Calculated properties

| Crystal | Space group | Method | Strongest infrared line [cm-1] | Strongest infrared line's intensity [km/mol] | Total infrared intensity [km/mol] | Highest polar longitudinal frequency [cm-1] |
|---|---|---|---|---|---|---|
| Sr5V3O12F | P63/m | r2SCAN | 804 | 5530 | 12390 | 916 |
| LaYS3 | Pnma | r2SCAN | 210 | 937 | 2862 | 333 |
| Mg3 O8 Ta2 | C2/c | r2SCAN | 438 | 1115 | 11188 | 841 |
| Gd4 K2 Na2 Nb2 O13 | C2/c | r2SCAN and HSE06 | 385 | 1427 | 15757 | 849 |
| Bi1 Ga1 Te1 | Cm | r2SCAN+rVV10 and r2SCAN | 175 | 93.3 | 275 | 235 |
| Ga2 Mg3 S6 | R3 | r2SCAN | 329 | 1002 | 4005 | 441 |
| Ca1 N1 Nb1 O2 | Pmc2_1 | r2SCAN | 735 | 1579 | 9982 | 984 |
| Hf3 O12 Sn1 Sr4 | P-1 | r2SCAN | 210 | 1978 | 19953 | 717 |
| Ca2ZrMoO6 | P21/c | r2SCAN+U and HSE06 | 508 | 1469 | 13039 | 746 |
| Ag1 Br1 Hg1 S1 | Pmma | r2SCAN+rVV10 and r2SCAN | 334 | 77.8 | 375 | 345 |
| Ca2 Co1 O6 W1 | R3 | r2SCAN+U and HSE06 | 350 | 3587 | 10634 | 835 |
| Ba1 O3 Zr1 | Imma | r2SCAN | 198 | 1120 | 6862 | 691 |